DFT results

Crystal, Symmetry, Method, Result
MgAg6Al2, P42/mnm, r2SCAN, mean Bader effective charge QB of Mg 1.59 e; mean Bader effective charge QB of Ag -0.57 e; mean Bader effective charge QB of Al 0.90 e
Pd8B2As, C2/m, r2SCAN, mean Bader effective charge QB of Pd -0.11 e; mean Bader effective charge QB of B 0.38 e; mean Bader effective charge QB of As 0.09 e
Ca3Ag4, R-3, r2SCAN, mean Bader effective charge QB of Ca 1.37 e; mean Bader effective charge QB of Ag -1.03 e
ZrNi6Ga, P4/mmm, r2SCAN, mean Bader effective charge QB of Zr 1.58 e; mean Bader effective charge QB of Ni -0.33 e; mean Bader effective charge QB of Ga 0.43 e